DFT results

InGaZnO$_4$ (amorphous, low density, 5.53 g/cm³), In atom (neighbours O at 2.07, 2.08, 2.16 and 2.17 Å; nearest metal Zn at 3.09 Å; 1.92 Å from the defect) at an O vacancy (charge +1; the missing O was bonded to 2 In and 1 Ga; nearest metals Ga at 1.9 Å, In at 1.9 Å, In at 2.5 Å, Zn at 3.2 Å and In at 3.5 Å)
functional: r2SCAN
remark: not checked against measurements; a learned potential made the glass; this method's Ga and In couplings were 30 to 70% too small in two measured radicals; the isotropic part lacks core polarization; this form is never the stable one in HSE06
¹¹⁵In Fermi contact hyperfine coupling: 933 MHz
principal hyperfine parameter A$_{ii}$ of ¹¹⁵In (smallest in magnitude): 877 MHz
intermediate-magnitude principal value of the ¹¹⁵In hyperfine tensor: 883 MHz
largest-magnitude eigenvalue of the In-115 hyperfine matrix: 1041 MHz